{"compound": "C₇H₉NO₂S", "space_group": "No. 1", "method": "SCAN+rVV10", "remark": "doubtful", "effective mass of electrons [m0]": 1.80}
{"compound": "bismuth oxysulphide", "space_group": "No. 58", "method": "PBEsol+D3", "effective mass of electrons [m0]": 0.18}